DFT results

ordered MgS<sub>0.75</sub>Te<sub>0.25</sub> [Cm, monoclinic] was studied in PBEsol, where its electron effective mass m* equals 0.25 m_0.
H2AlCl5 [P1, triclinic] was studied in rVV10, where its electron effective mass m* equals 0.47 m_0.
Within r2SCAN+rVV10, IrTeCl [P3m1, trigonal] is found to have an electron effective mass m* of 0.89 m_0.
BaSrWMoO<sub>8</sub> [I-4, tetragonal] was studied in vdW-DF-cx+U (remark: doubtful), where its electron effective mass m* equals 2.98 m_0.
Within r²SCAN, K<sub>2</sub>Li<sub>2</sub>HfTe<sub>4</sub> [C222, orthorhombic] is found to have an electron effective mass m* of 1.03 m_0.
Within r2SCAN+D3(BJ)-ATM+SOC, Cd<sub>3</sub>Zn<sub>2</sub>Se<sub>2</sub>Te<sub>3</sub> [Imm2, orthorhombic] is found to have an electron effective mass m* of 0.09 m_0.
ordered MgS<sub>0.2</sub>Se<sub>0.8</sub> [Immm, orthorhombic] was studied in LDA (remark: doubtful), where its electron effective mass m* equals 0.29 m_0.
Within PBEsol, SrCaCdAsP [Cmc2<sub>1</sub>, orthorhombic] (remark: doubtful) is found to have an electron effective mass m* of 0.35 m_0.
YAlP2 [P3m1] was studied in LDA (remark: doubtful), where its electron effective mass m* equals 0.55 m_0.
Within r²SCAN, RbTlAu<sub>2</sub>I<sub>4</sub> [I222, orthorhombic] (remark: doubtful) is found to have an electron effective mass m* of 1.09 m_0.
Within LDA, In3Ga2AlP2As4 [P1] is found to have an electron effective mass m* of 0.05 m_0.
Ba<sub>4</sub>ZrSnO<sub>8</sub> [Cmmm, orthorhombic] was studied in SCAN+rVV10, where its electron effective mass m* equals 0.54 m_0.
Within TM, TlZnInI<sub>2</sub>Br<sub>4</sub> [C2, monoclinic] (remark: doubtful: the cell isn't fully relaxed) is found to have an electron effective mass m* of 0.85 m_0.
Within LDA, Mg<sub>5</sub>AsP<sub>7</sub> [Cm, monoclinic] (remark: doubtful: the gap is so narrow that the bands may be inverted) is found to have an electron effective mass m* of 0.25 m_0.
Within PBEsol, Cd<sub>2</sub>Zn<sub>2</sub>S<sub>3</sub>Se [R3m, rhombohedral] is found to have an electron effective mass m* of 0.12 m_0.
Within r²SCAN, La2H2Te2SeS [Pm] (remark: doubtful) is found to have an electron effective mass m* of 1.37 m_0.